Calculated properties

orthorhombic sodium peroxide (NaO) (Immm, no. 71), (010)-oriented surface, 4.8 Å film; DFT (PBEsol); surface energy γ 0.44 J/m²